r2SCAN run on TiIr2Zn (331) in Fm-3m finished: work function = 4.38 eV
r2SCAN run on RbNb3Se3 (001) in P21/m finished: work function = 3.25 eV
PBEsol run on TiMo2Ge (211) in Fm-3m finished: work function = 4.00 eV
r2SCAN run on Mo3Re2C4 (0001) in R3m finished: work function = 4.59 eV
r2SCAN run on ordered PtHg0.2Zn0.8 (001) in P4/mmm finished: work function = 4.40 eV
r2SCAN+rVV10 run on Cu3GeS4 in I-42m, (001) surface finished: work function = 5.65 eV
r2SCAN run on Tm6BiO12 in R-3, (0001) surface finished: work function = 6.44 eV
r2SCAN run on TlCuTiS3 (010) in Cmcm finished: work function = 3.85 eV
r2SCAN run on ordered Ta0.75Nb0.25 (310) in Pm-3n finished: work function = 3.96 eV
r2SCAN+rVV10 run on Ba2CdTaO6 (100) in Fm-3m finished: work function = 4.34 eV
r2SCAN run on Ca4YO5 (001) in I4/m finished: work function = 3.20 eV
r2SCAN run on Dy2PbN (10-10) in P63/mmc finished: work function = 3.15 eV
r2SCAN run on NaAg2 (111) in Fd-3m finished: work function = 3.07 eV
r2SCAN run on YSi3 (001) in I4/mmm finished: work function = 2.72 eV
r2SCAN run on TiRuRhAl (110) in F-43m finished: work function = 4.50 eV
r2SCAN+rVV10 run on TaAs2 (40-1) in C2/m finished: work function = 5.10 eV